First-principles data

formula  symmetry  theory  remark  result
monoclinic KBaMnBr5  C2/c, monoclinic  r2SCAN+U+rVV10  -  principal EFG component V_zz at the K site 1.82 ×10²¹ V/m²; (V_xx − V_yy)/V_zz at the K site 0.52; magnitude of e²qQ/h at the K site 2.66 MHz; max. NQR freq. (K) 1.39 MHz; principal EFG component V_zz at the Ba site -8.91 ×10²¹ V/m²; (V_xx − V_yy)/V_zz at the Ba site 0.52
monoclinic La6Sb5As  C2/m, monoclinic  r2SCAN+rVV10  metallic, and in good metals electrons carry most of the heat  Pugh's ductility index (B/G) 1.70; longitudinal sound velocity 4.12 km s⁻¹; transverse elastic wave velocity v_t 2.37 km s⁻¹; Debye-averaged speed of sound 2.63 km s⁻¹; characteristic Debye temperature Θ 242 K; minimum phonon thermal conductivity 0.47 W/m·K
orthorhombic La2PdCuGe4  Amm2, orthorhombic  r2SCAN meta-GGA  -  absorption cross section per unit volume of a small sphere in water from 400 to 700 nm 16 μm²/μm³; absorption cross section per unit volume of a small sphere in water from 700 to 1350 nm 5.4 μm²/μm³
triclinic Eu2(C2O4)(HPO3)2·4H2O  P-1, triclinic  r2SCAN shifted to the HSE06 gap  -  refractive index for 589 nm light polarised at an angle of 43° to the b-axis 1.57; refractive index for 589 nm light polarised at an angle of 48° to the b-axis 1.64; RI at 589 nm (47° from the c axis) 1.69
hexagonal Li2CuAs  P63/mmc, hexagonal  r2SCAN meta-GGA  -  unscreened plasma frequency 2.06 eV; Fermi-surface rms average of v_F 5.57 ×10⁵ m/s; ρλ 67.4 ×10⁻¹⁶ Ω m²; ħω_p,min 1.46 eV; maximum Drude plasma frequency 2.30 eV; electrical resistivity times electron mean free path (ρ·λ) for transport along the best axis 52.0 ×10⁻¹⁶ Ω m²
tetragonal AcZn2VN4  I-42m, tetragonal  r2SCAN+SOC  -  valence-band spin splitting 0.00 meV; conduction-electron spin splitting 0.00 meV
Y3Pd8Cu  R3m  r2SCAN meta-GGA  -  ε_2^inter(0.5 eV) 80; ε_2^inter(0.75 eV) 63; ε_2^inter(1 eV) 37; ε_2^inter(1.25 eV) 29; ε_2^inter(1.5 eV) 21; ε_2^inter(2 eV) 22
hexagonal Ba4In5  P63/mmc, hexagonal  r2SCAN meta-GGA  -  magnetic moment 0.09 μB/atom